Calculated properties

Formula & Case & Method & R(Sn-Ge) in the transition-state geometry, new bond [Å] & Transition-state interatomic distance of the H–H bond made in the reaction [Å] & TS bond length of the Sn–H bond that is cleaved [Å] & TS bond length of the Ge–H bond that is cleaved [Å] & Lower bound on the size of the imaginary frequency along the reaction coordinate at the TS [cm^-1] \\
\hline
H-passivated Ge(110) & reaction SnH4(g) + H* → SnH3* + H2(g) (exchange with a surface group; the two bonds swap partners) at a surface Ge atom, 1.36 nm² cell & r2SCAN+rVV10 & 3.54 & 0.87 & 2.11 & 1.98 & 544 \\